Calculated properties

[ωB97M-V//ωB97X-D3(BJ)] electron-impact dissociative attachment of ZnCl(NiPr2) gas forming Zn(NiPr2) and Cl⁻ (remark: not checked against measurements): thermochemical threshold energy at 0 K = 1.12 eV
[ωB97X-D3(BJ)] the gas-phase ligand exchange BBr3 + SiH3N(CH3)2 → BBr2N(CH3)2 + SiH3Br: B-Br distance (reacting bond in the first reactant) = 1.89 Å, B-Br Mayer bond order (reacting bond in the first reactant) = 1.38, Hirshfeld charge on the B in the first reactant = 0.09 e, Si-N distance (reacting bond in the second reactant) = 1.72 Å, Si-N Mayer bond order (reacting bond in the second reactant) = 1.11, Hirshfeld charge on the Si in the second reactant = 0.34 e
[DFT-PBEsol] wz-AlN:Mg,V with 4.17% Mg and 2.08% V as percentages of all cation sites, stress-free, one quasi-random Al45Mg2VN48 cell (remark: not checked against measurements): lattice constant a = 3.126 Å, lattice constant c = 4.989 Å
[hybrid DFT (HSE06)] amorphous ZrO2 on amorphous Al2O3, Al atom (bonded to 5 O at 1.81 to 1.98 Å; 5.6 Å into the amorphous Al2O3 from the interface) in a stack (remark: one small model of the interface): intrinsic-atomic-orbital (IAO) charge of Al (ground state) = 1.32 e
[r2SCAN+rVV10] P21/c monoclinic phase of ZrO2 with Gd dopants on 3.12% of cation sites and Ta co-dopants on 3.12%, stress-free, one quasi-random Zr30GdTaO64 cell: monoclinic angle = 99.0 degrees, volume per cation site = 35.10 Å³
[r2SCAN-D4/SMD//B3LYP-D4] aqueous cleavage of the Si-H bond of Si(OSiH3)3-H (a cluster model of silicon's native oxide) by HF with acetic acid, 3 further explicit waters, etchant at 1 mol/L, its parts already together, associative path (remark: this method missed its lab check): Gibbs energy of the reactant complex relative to the separated reactants (25 °C) = 31.4 kJ/mol, Gibbs energy of the first transition state relative to the separated reactants (Si-F forms, 25 °C) = 55.3 kJ/mol, Gibbs energy of the intermediate relative to the separated reactants (adduct, 25 °C) = 42.0 kJ/mol, Gibbs energy of the second transition state relative to the separated reactants (Si-H breaks and H transfer, 25 °C) = 63.7 kJ/mol, Gibbs energy of the product complex relative to the separated reactants (25 °C) = -70.7 kJ/mol
[PBE0-D3(BJ)//ωB97X-D3(BJ)] gaseous YHCl2, name: dichlorohydridoyttrium (remark: not checked against measurements): vertical ionization energy = 9.98 eV, adiabatic ionization energy = 9.25 eV, vertical electron affinity = 1.21 eV, adiabatic electron affinity = 1.32 eV, anion vertical detachment energy = 1.48 eV
[HSE06 ΔSCF on r2SCAN+rVV10 geometries] bare β-Si3N4 (0001) surface, Hf atom (in C9H24HfN3; bonded to 3 N, H and 2 C, and to N of the surface) of the adsorbed product of the step Hf(NEtMe)4 → Hf(NEtMe)3* + NEtMe*, coverage 0.67 per nm² (remark: its lab check passed, but had no case like this; the surface is metastable, as it has a lower form; its calibration, in a metal, may not carry over; the product may have lower forms; less sure, as electrons probably drifted into a level that the hole pulls down; less sure for a transition metal in a compound): core-level Hf 4f7/2 binding energy (from the vacuum level of the adsorbate-free surface, calibrated to one measured line) = 22.79 eV
[transition-state theory on rev-vdW-DF2//r2SCAN+rVV10] amorphous Al2O3 film surface with an areal OH density of 7.2/nm², reaction O-H* + HfCp2Cl2 → O-Hf(C5H5)Cl2* + CpH (HfCp2Cl2 = dichlorobis(cyclopentadienyl)hafnium), 1.11 nm² cell, gas at 10 Pa (remark: this method missed its lab check on sticking probabilities; one patch of a glass that a learned potential made; the slab has a lower form; with estimated vibrations): log10 of the rate constant of the reaction from the adsorbed state in s⁻¹ (250 °C) = 4.7
[r2SCAN+rVV10] bare ruthenium (0001) substrate, band of the rock of CH3 bonded to C (mixed with the twist of CH2 bonded to C and S; the higher in wavenumber of 2 such; one mode per cell) at the reacting site after the step EtSH → SEt* + H* (EtSH dissociates at a bond to H), 1.0 nm² cell (remark: such values missed their lab check in r2SCAN+rVV10; the product may have lower forms): harmonic wavenumber = 1244 cm-1, harmonic wavenumber with D in place of H = 973 cm-1
[LDA on r2SCAN+rVV10 geometries] free-standing ZrO2 slab (parent phase: monoclinic P21/c, orientation: (011), cation layers: 8), with 4 H2O taken up on each face per 38 Å² cell (remark: the same calculation in r2SCAN+rVV10 missed its lab check): surface energy (mean of both faces, relative to the crystal and free H2O at 0 K) = -0.98 J/m2, energy change from the bare film (per H2O taken up, negative if favorable) = -1.583 eV
[harmonic transition-state theory on RPBE//rev-vdW-DF2] surface reaction Rh(CO)4_ads → Rh(CO)3_ads + CO_ads over Rh(111) (remark: a ligand is bound by another atom than usual; no saddle, as the path falls straight to the products): log10 of the forward rate constant in s⁻¹ (200 °C) = 13.0, log10 of the forward rate constant in s⁻¹ (300 °C) = 13.1, log10 of the forward rate constant in s⁻¹ (400 °C) = 13.0
[DD-r2SCAN + one-dimensional multiphonon theory with HSE06 coupling] InGaZnO4 [P2/m], Re substituting for Ga (Re_Ga), with its cations ordered, net spin 1 μB at charge +3 and 2 μB at charge +2 (remark: from an extrapolated curve; other routes probably dominate; the repulsion is overstated; such values missed their lab check badly, and real capture can be far faster): direct multiphonon capture cross-section at 300 K (hole capture at charge +2) = 3.5e-23 cm²
[harmonic transition-state theory on RPBE//rev-vdW-DF2] reaction Ir(EtCp)(chd)* → Ir(chd)* + (EtCp)* on Ir(111) precovered with 1.2 (EtCp) per nm², 1.61 nm² cell, chd: 1,3-cyclohexadiene (remark: DFT didn't follow the whole path; the saddle is mainly another motion than the bond's breaking; may be too fast, as any rise to the separated fragments isn't counted; the reactant is unbound in this method, so this means little): log10 of the forward rate constant in s⁻¹ (200 °C) = -3.1, log10 of the forward rate constant in s⁻¹ (300 °C) = -0.5, log10 of the forward rate constant in s⁻¹ (400 °C) = 1.3
[HSE06 on r2SCAN geometries] amorphous phase of In-Ga-Zn-O with 1:3:6 cation stoichiometry, Zn atom (bonded to 4 O; 2.60 Å from the defect) at an O vacancy holding two H (charge +2; as one H on metal and a hydroxyl; the missing O was bonded to 1 Ga and 3 Zn; nearest metals Ga at 1.7 Å, Zn at 2.0 Å, Zn at 2.1 Å, Zn at 2.4 Å and Ga at 3.3 Å) (remark: such values missed their lab check; a learned potential made the glass; includes a lasting rearrangement of the glass): quadrupole coupling C_Q of ⁶⁷Zn = 17.5 MHz
[hybrid DFT (HSE06)] cubic Y2O3 [Ia-3], Cu on Y's site, on the 8a site with 6 O neighbours at a mean 2.28 Å (remark: this method missed its lab check): lowest stable charge = -2 e